{"formula": "low-density amorphous InGaZnO₄ (4.75 g/cm³)", "case": "O atom (bonded to 2 In, 1 Ga and 1 Zn at 1.92 to 2.44 Å), defect-free, quenched sample 5", "xc": "r2SCAN meta-GGA", "remark": "such values missed their lab check; a learned potential made the glass", "C_Q (e²qQ/h) of ¹⁷O [MHz]": -2.47, "electric-field-gradient (EFG) asymmetry η": 0.40}
{"formula": "amorphous indium gallium zinc oxide with an atomic ratio of In:Ga:Zn = 1:3:2", "case": "O atom (bonded to 1 In, 1 Ga and 2 Zn; 2.92 Å from the defect) at interstitial H (charge -1; as H on metal; nearest metals Zn at 1.7 Å, In at 1.8 Å, Ga at 2.8 Å, In at 3.2 Å and Zn at 3.2 Å)", "xc": "HSE06 on r²SCAN geometries", "remark": "such values missed their lab check; a learned potential made the glass; the structure isn't a minimum in HSE06; usually not the lowest form at this charge", "C_Q (e²qQ/h) of ¹⁷O [MHz]": -3.68}
{"formula": "amorphous indium gallium zinc oxide with an atomic ratio of In:Ga:Zn = 1:3:6", "case": "O atom (bonded to 1 In and 3 Zn; 2.68 Å from the defect) at an O vacancy holding two H (charge 0; as two H on metals; the missing O was bonded to 1 In, 1 Ga and 2 Zn; nearest metals Ga at 1.8 Å, Zn at 1.8 Å, Zn at 2.5 Å, In at 2.9 Å and Zn at 3.5 Å)", "xc": "LAK on r²SCAN geometries", "remark": "such values missed their lab check; a learned potential made the glass; includes a lasting rearrangement of the glass", "C_Q (e²qQ/h) of ¹⁷O [MHz]": 1.80}
{"formula": "amorphous indium gallium zinc oxide with an atomic ratio of In:Ga:Zn = 2:2:1", "case": "O atom (neighbours In at 2.09 Å (which has 5 O), In at 2.10 Å (6 O), In at 2.10 Å (3 O); 3.03 Å from the defect) at interstitial H (charge -1; as H on metal; nearest metals In at 1.7 Å, In at 3.1 Å, In at 3.2 Å, Ga at 3.4 Å and Ga at 3.5 Å)", "xc": "HSE06 on r²SCAN geometries", "remark": "such values missed their lab check; a learned potential made the glass; usually not the lowest form at this charge; includes a lasting rearrangement of the glass", "C_Q (e²qQ/h) of ¹⁷O [MHz]": 4.60, "electric-field-gradient (EFG) asymmetry η": 0.66}
{"formula": "amorphous In-Ga-Zn oxide (In:Ga:Zn = 1:1:4)", "case": "O atom (bonded to 3 In and 1 Zn; to 3 In and 2 Zn without the defect; 3.23 Å from the defect) at an O vacancy holding two H (charge +2; as one H on metal and a hydroxyl; the missing O was bonded to 1 In and 3 Zn; nearest metals Zn at 1.9 Å, Zn at 2.0 Å, Zn at 2.4 Å, In at 2.6 Å and Ga at 3.1 Å)", "xc": "HSE06 on r²SCAN geometries", "remark": "such values missed their lab check; a learned potential made the glass", "C_Q (e²qQ/h) of ¹⁷O [MHz]": -0.80}
{"formula": "amorphous indium gallium zinc oxide with an atomic ratio of In:Ga:Zn = 2:1:1", "case": "O atom (bonded to 2 In and 1 Ga; 3.22 Å from the defect) at an O vacancy (charge +2; the missing O was bonded to 4 In; nearest metals In at 2.1 Å, In at 2.5 Å, In at 2.6 Å, In at 2.7 Å and Zn at 3.6 Å)", "xc": "r2SCAN meta-GGA", "remark": "such values missed their lab check; a learned potential made the glass", "C_Q (e²qQ/h) of ¹⁷O [MHz]": 4.55, "electric-field-gradient (EFG) asymmetry η": 0.17}
{"formula": "amorphous indium gallium zinc oxide with an atomic ratio of In:Ga:Zn = 1:2:1", "case": "O atom (bonded to 1 In and 2 Ga; 3.07 Å from the defect) at an O vacancy holding two H (charge +2; as one H on metal and a hydroxyl; the missing O was bonded to 1 In, 2 Ga and 1 Zn; nearest metals Zn at 1.8 Å, In at 2.0 Å, Ga at 2.4 Å, Ga at 2.8 Å and Ga at 3.2 Å)", "xc": "r2SCAN meta-GGA", "remark": "such values missed their lab check; a learned potential made the glass; includes a lasting rearrangement of the glass", "C_Q (e²qQ/h) of ¹⁷O [MHz]": 5.75, "electric-field-gradient (EFG) asymmetry η": 0.30}
{"formula": "amorphous In-Zn oxide (In:Zn = 2:1)", "case": "O atom (bonded to 1 In and 3 Zn; 2.05 Å from the defect) at interstitial H (charge +1; as a hydroxyl; nearest metals Zn at 2.4 Å, Zn at 2.5 Å, In at 2.6 Å, In at 2.7 Å and In at 2.9 Å)", "xc": "HSE06 on r²SCAN geometries", "remark": "such values missed their lab check; a learned potential made the glass", "C_Q (e²qQ/h) of ¹⁷O [MHz]": -2.73}
{"formula": "In-Ga-O in the amorphous phase (In:Ga at. ratio 2:1)", "case": "O atom (bonded to 3 In and 1 Ga at 1.82 to 2.46 Å), defect-free, quenched sample 1", "xc": "r2SCAN meta-GGA", "remark": "such values missed their lab check; a learned potential made the glass", "C_Q (e²qQ/h) of ¹⁷O [MHz]": 2.92, "electric-field-gradient (EFG) asymmetry η": 0.43}
{"formula": "In-Ga-O in the amorphous phase (In:Ga at. ratio 1:5)", "case": "O atom (bonded to 3 Ga; 3.14 Å from the defect) at interstitial H (charge -1; as H on metal; nearest metals Ga at 1.5 Å, Ga at 2.5 Å, In at 2.5 Å, Ga at 3.0 Å and Ga at 3.2 Å)", "xc": "LAK on r²SCAN geometries", "remark": "such values missed their lab check; a learned potential made the glass; usually not the lowest form at this charge; includes a lasting rearrangement of the glass", "C_Q (e²qQ/h) of ¹⁷O [MHz]": 4.18}
{"formula": "amorphous indium gallium zinc oxide with an atomic ratio of In:Ga:Zn = 2:3:1", "case": "O atom (bonded to 3 In at 2.08 to 2.14 Å), defect-free, quenched sample 1", "xc": "r²SCAN with semicore states", "remark": "such values missed their lab check; a learned potential made the glass", "C_Q (e²qQ/h) of ¹⁷O [MHz]": 3.22}
{"formula": "In-Ga-O in the amorphous phase (In:Ga at. ratio 1:2)", "case": "O atom (bonded to 3 Ga at 1.87 to 1.99 Å), defect-free, quenched sample 2", "xc": "LAK on r²SCAN geometries", "remark": "such values missed their lab check; a learned potential made the glass", "C_Q (e²qQ/h) of ¹⁷O [MHz]": 3.50}
{"formula": "amorphous Ga-Zn oxide (Ga:Zn = 1:2)", "case": "O atom (bonded to 1 Ga and 2 Zn at 1.81 to 1.94 Å) (the lower in coupling of 2 such), defect-free, quenched sample 1", "xc": "LAK on r²SCAN geometries", "remark": "such values missed their lab check; a learned potential made the glass; the sign means little, as η is near 1", "C_Q (e²qQ/h) of ¹⁷O [MHz]": 4.00}
{"formula": "In₂O₃ in the amorphous phase", "case": "O atom (bonded to 3 In; 2.41 Å from the defect) at an O vacancy (charge 0; the missing O was bonded to 4 In; nearest metals In at 1.8 Å, In at 2.2 Å, In at 2.9 Å, In at 3.0 Å and In at 3.1 Å)", "xc": "LAK on r²SCAN geometries", "remark": "such values missed their lab check; a learned potential made the glass; it may ionize in a larger cell; includes a lasting rearrangement of the glass", "C_Q (e²qQ/h) of ¹⁷O [MHz]": 5.85}
{"formula": "amorphous indium gallium zinc oxide with an atomic ratio of In:Ga:Zn = 1:1:2", "case": "O atom (bonded to 1 Ga and 2 Zn; 2.82 Å from the defect) at interstitial H (charge -1; as a hydroxyl; nearest metals Zn at 2.4 Å, Zn at 2.5 Å, In at 2.7 Å, Zn at 2.8 Å and Zn at 3.3 Å)", "xc": "HSE06 on r²SCAN geometries", "remark": "such values missed their lab check; a learned potential made the glass; metals trap two of the electrons, and in HSE06 such forms are almost never as stable as charge +1; includes a lasting rearrangement of the glass", "C_Q (e²qQ/h) of ¹⁷O [MHz]": 4.11}
{"formula": "In-Ga-O in the amorphous phase (In:Ga at. ratio 3:1)", "case": "O atom (bonded to 2 In and 1 Ga at 1.93 to 2.16 Å), defect-free, quenched sample 4", "xc": "LAK on r²SCAN geometries", "remark": "such values missed their lab check; a learned potential made the glass", "C_Q (e²qQ/h) of ¹⁷O [MHz]": 3.30}
{"formula": "In-Ga-O in the amorphous phase (In:Ga at. ratio 1:1)", "case": "O atom (bonded to 2 In and 1 Ga; 3.15 Å from the defect) at an O vacancy holding two H (charge +2; as one H on metal and a hydroxyl; the missing O was bonded to 1 In and 2 Ga; nearest metals Ga at 1.6 Å, In at 2.1 Å, Ga at 2.7 Å, Ga at 3.0 Å and In at 3.2 Å)", "xc": "r2SCAN meta-GGA", "remark": "such values missed their lab check; a learned potential made the glass; the sign means little, as η is near 1", "C_Q (e²qQ/h) of ¹⁷O [MHz]": 4.21, "electric-field-gradient (EFG) asymmetry η": 0.96}
{"formula": "amorphous indium gallium zinc oxide with an atomic ratio of In:Ga:Zn = 3:1:2", "case": "O atom (bonded to 4 In at 2.12 to 2.36 Å), defect-free, quenched sample 3", "xc": "r²SCAN with semicore states", "remark": "such values missed their lab check; a learned potential made the glass", "C_Q (e²qQ/h) of ¹⁷O [MHz]": 2.98}
{"formula": "amorphous In-Ga-Zn oxide (In:Ga:Zn = 5:1:6)", "case": "O atom (bonded to 1 In, 1 Ga and 1 Zn at 1.83 to 2.04 Å), defect-free, quenched sample 1", "xc": "r²SCAN with semicore states", "remark": "such values missed their lab check; a learned potential made the glass", "C_Q (e²qQ/h) of ¹⁷O [MHz]": 5.39}
{"formula": "amorphous indium gallium zinc oxide with an atomic ratio of In:Ga:Zn = 3:2:1", "case": "O atom (bonded to 4 In; 3.71 Å from the defect) at an O vacancy holding one H (charge -1; as H on metal; the missing O was bonded to 2 In and 2 Ga; nearest metals Ga at 2.0 Å, In at 2.1 Å, In at 2.2 Å, Ga at 2.2 Å and In at 3.5 Å)", "xc": "HSE06 on r²SCAN geometries", "remark": "such values missed their lab check; a learned potential made the glass; metals trap two of the electrons, and in HSE06 such forms are almost never as stable as charge +1", "C_Q (e²qQ/h) of ¹⁷O [MHz]": 3.54}
{"formula": "amorphous indium gallium zinc oxide with an atomic ratio of In:Ga:Zn = 3:1:1", "case": "O atom (bonded to 3 In and 1 Zn; 2.66 Å from the defect) at interstitial H (charge -1; as a hydroxyl; nearest metals In at 2.4 Å, In at 2.5 Å, In at 2.9 Å, Ga at 2.9 Å and Ga at 3.3 Å)", "xc": "LAK on r²SCAN geometries", "remark": "such values missed their lab check; a learned potential made the glass; metals trap two of the electrons, and in HSE06 such forms are almost never as stable as charge +1", "C_Q (e²qQ/h) of ¹⁷O [MHz]": 3.13}
{"formula": "amorphous In-Ga-Zn oxide (In:Ga:Zn = 10:1:1)", "case": "O atom (bonded to 3 In and 1 Ga at 1.87 to 2.43 Å), defect-free, quenched sample 2", "xc": "r²SCAN with semicore states", "remark": "such values missed their lab check; a learned potential made the glass", "C_Q (e²qQ/h) of ¹⁷O [MHz]": 4.05}
{"formula": "amorphous Ga-Zn oxide (Ga:Zn = 5:1)", "case": "O atom (bonded to 3 Ga; 3.68 Å from the defect) at interstitial H (charge -1; as H on metal; nearest metals Ga at 1.5 Å, Ga at 1.8 Å, Ga at 3.0 Å, Ga at 3.1 Å and Ga at 3.2 Å)", "xc": "HSE06 on r²SCAN geometries", "remark": "such values missed their lab check; a learned potential made the glass; usually not the lowest form at this charge", "C_Q (e²qQ/h) of ¹⁷O [MHz]": 6.30}
{"formula": "amorphous Ga-Zn oxide (Ga:Zn = 1:5)", "case": "O atom (bonded to 4 Zn at 1.94 to 2.06 Å), defect-free, quenched sample 1", "xc": "LAK on r²SCAN geometries", "remark": "such values missed their lab check; a learned potential made the glass", "C_Q (e²qQ/h) of ¹⁷O [MHz]": -2.61}
{"formula": "In-Zn-O in the amorphous phase (In:Zn at. ratio 1:1)", "case": "O atom (bonded to 3 In at 2.05 to 2.12 Å), defect-free, quenched sample 4", "xc": "HSE06 on r²SCAN geometries", "remark": "such values missed their lab check; a learned potential made the glass", "C_Q (e²qQ/h) of ¹⁷O [MHz]": 5.74}
{"formula": "amorphous In-Ga-Zn oxide (In:Ga:Zn = 2:1:2)", "case": "O atom (bonded to 1 Ga and 2 Zn; 3.28 Å from the defect) at interstitial H (charge -1; as a hydroxyl; nearest metals Ga at 2.5 Å, Ga at 2.6 Å, Zn at 2.7 Å, Zn at 2.7 Å and Zn at 3.0 Å)", "xc": "LAK on r²SCAN geometries", "remark": "such values missed their lab check; a learned potential made the glass; it may ionize in a larger cell; metals trap two of the electrons, and in HSE06 such forms are almost never as stable as charge +1; includes a lasting rearrangement of the glass", "C_Q (e²qQ/h) of ¹⁷O [MHz]": 4.18}
{"formula": "Ga-Zn-O in the amorphous phase (Ga:Zn at. ratio 1:1)", "case": "O atom (bonded to 2 Ga and 2 Zn; 3.32 Å from the defect) at interstitial H (charge +1; as a hydroxyl; nearest metals Ga at 2.2 Å, Zn at 2.4 Å, Zn at 2.5 Å, Zn at 2.6 Å and Ga at 2.7 Å)", "xc": "HSE06 on r²SCAN geometries", "remark": "such values missed their lab check; a learned potential made the glass", "C_Q (e²qQ/h) of ¹⁷O [MHz]": 2.38}
{"formula": "amorphous In-Zn oxide (In:Zn = 1:3)", "case": "O atom (of a hydroxyl; neighbours Zn at 2.02 Å (which has 4 O), In at 2.23 Å (6 O), In at 2.50 Å (6 O); H at 0.993 Å; 0.99 Å from the defect) at interstitial H (charge +1; as a hydroxyl; nearest metals Zn at 2.1 Å, Zn at 2.4 Å, In at 2.6 Å, In at 2.7 Å and Zn at 2.7 Å)", "xc": "r2SCAN meta-GGA", "remark": "such values missed their lab check; a learned potential made the glass; includes a lasting rearrangement of the glass", "C_Q (e²qQ/h) of ¹⁷O [MHz]": -3.84, "electric-field-gradient (EFG) asymmetry η": 0.71}
{"formula": "amorphous In-Ga-Zn oxide (In:Ga:Zn = 5:1:3)", "case": "O atom (bonded to 4 In; 2.70 Å from the defect) at interstitial H (charge -1; as H on metal; nearest metals In at 1.8 Å, In at 2.1 Å, Zn at 2.3 Å, In at 3.2 Å and In at 3.3 Å)", "xc": "LAK on r²SCAN geometries", "remark": "such values missed their lab check; a learned potential made the glass; usually not the lowest form at this charge; includes a lasting rearrangement of the glass", "C_Q (e²qQ/h) of ¹⁷O [MHz]": 2.96}